DFT results

Calculations on zeta-Nb₄C₃ with r²SCAN yield a formation energy of -0.7 eV/atom.